Crystal & Symmetry & System & Method & Remark & Result \\
\hline
CaAg & Cmcm & (100) surface, 8.2 Å film & r2SCAN+rVV10 & doubtful: it includes the strain energy of another functional's geometry & specific surface energy 0.83 J/m² \\
orthorhombic ordered Hf0.5Zr0.5Si & Pmc2_1 & - & PET-OMat-S (machine-learned potential) & - & heat of formation -0.88 eV per atom \\
Sc2Ge2Te5 & P-3m1 & P substituting for Te (next to 3 Sc), 1 in 20 & rev-vdW-DF2 & - & lattice parameter a 4.149 Å; average distance from the impurity site to the 3 nearest atoms 2.495 Å; volumetric strain based on volume per atom -1.389 % \\
hexagonal Ga2AlP3 & P6_3mc & Si_P defect (next to 3 Al and 1 Ga), substitution level 1/18 & DFT-r2SCAN & doubtful: it includes the strain energy of another functional's geometry & substitution energy E_sub 2.71 eV \\
orthorhombic ordered In0.5Al0.5P(100) slab & Pmn2_1 & 6.0 Å thick film & HSE06@PBE & - & electron affinity 4.10 eV \\
ZnCd3S3Se & Amm2 & - & Stillinger-Weber (force field) & - & B0 65 GPa \\
hexagonal MoSiC2 & P6_3mc & - & DFT-r2SCAN & doubtful: the average over energy may be far from the value at the Fermi level itself, and can even change the other way & DOS within ~0.4 eV of EF 0.473 states/eV per atom \\
monoclinic ordered Si0.75Ge0.25O2 & C2 & - & DFT-PBEsol & - & heat of formation -2.58 eV per atom \\
orthorhombic WTa3O8(010) slab & Cmmm & 3.5 Å thick film & PET-OMat-S (machine-learned potential) & - & specific surface energy 1.27 J/m² \\
rhombohedral ordered Sr0.5Ca0.5S0.5Te0.5 & R3m & neutral Va_S defect, 28-site supercell, all Δμ = 0 relative to the elemental phases & DFT-PBE & - & ΔEf 4.67 eV \\
tetragonal CCOC(100) slab & I4/mmm & 7.7 Å thick film & DFT-PBE & - & DOS within ~0.2 eV of EF 0.347 states/eV per atom \\
trigonal rubidium hexafluorostannate(IV) & P-3 & neutral Va_F defect, 27-site supercell, all Δμ = 0 relative to the elemental phases & PBE+D3 & doubtful: it includes the strain energy of another functional's geometry & ΔEf 4.64 eV \\
Mg6Zn2BN & P4/mmm & - & BLYP & - & DOS within ~0.4 eV of EF 0.395 states/eV per atom \\
hexagonal BaSn5 & P6/mmm & - & DFT-r2SCAN & - & mean atomic volume 30.4 A^3/atom \\
trigonal Co2GaAl2(11-20) slab & P3m1 & 6.0 Å thick film & DFT-PBEsol & - & DOS within ~0.2 eV of EF 0.946 states/eV per atom \\
ScAlTaNbO8 & P2 & - & DFT-PBEsol & - & theoretical energy band gap 3.32 eV \\